First-principles data

With DFT (PBE), we obtain for Ba$_{3}$Si$_{4}$ [Immm, orthorhombic] a total magnetic moment per atom of 0.00 μ_B/atom.
With r2SCAN+rVV10, we obtain for YAcS$_{3}$ [Pnma, orthorhombic] a formation energy of -2.52 eV/atom.
With HSE06 hybrid DFT, we obtain for KCdAs [P4/nmm, tetragonal] a calculated bandgap energy of 0.83 eV.
Calculations on Hf$_{3}$In$_{6}$Sn$_{3}$B$_{4}$ [P$\bar{3}$m1, trigonal] with r2SCAN meta-GGA yield a volume per atom of 19.5 A^3/atom.